Computed values

Formula, Case, Theory, Remark, Result
gaseous NiF, name: nickel monofluoride, binary-encounter-Bethe (BEB) theory on G0W0 levels//ωB97X-D3(BJ), not checked against measurements, maximum total electron ionization cross section σ_max 6.11 Å²; electron energy at the ionization cross section maximum 118 eV
aqueous cleavage of the Si-O bond of Si(OH)2-O in the ring Si(OH)2O(SiH2O) (a cluster model of strained SiO2) by HO2⁻ (keeping its O-O bond), "3 further explicit waters, etchant at 1 mol/L, associative path", B3LYP-D4/C-PCM, this method missed its lab check; another of the molecules may react from a side branch more easily, free energy rise between the two structures that determine the ωB97M-V barrier (25 °C) 36.5 kJ/mol
wurtzite ZnO, "S substitutional on O complexed with a Li substitutional on Zn (S_O–Li_Zn), charge 0, spin 1/2, about Cs symmetry, nucleus: O with 4 Zn at 1.95 to 1.99 Å, 3.29 Å from the atom with the most spin, mean of 2 alike", HSE06, this charge is never the stable one, spin-up minus spin-down p occupation in the atom's PAW sphere 0.021 electrons
low-density non-crystalline InGaZnO4 (mass density 5.24 g/cm³), "O atom (neighbours Ga at 1.87 Å (which has 4 O), Ga at 1.88 Å (5 O), In at 2.22 Å (6 O), Zn at 2.37 Å (4 O)), defect-free, quenched sample 6, 1 eV broadening, energy scale calibrated to ZnO's measured peak", LAK with a full core hole on r2SCAN geometries, not checked against measurements; a learned potential made the glass, O K-edge XAS peak cross-section (1st of 2 peaks) 0.99 Mb; peak absorption cross section at the oxygen K edge (2nd peak out of 2) 1.18 Mb